Computed values

When Ni incorporated on the Cr sublattice (NiCr) in Rb2CrH5 (space group P4/mmm) (1 in every 4 substituted) is calculated with PBEsol+SOC (remark: not the ground state), the net spin moment of the cell is 9.997 μB, the largest spin moment on one atom is 3.037 μB and the largest orbital moment on one atom, in size is 0.018 μB.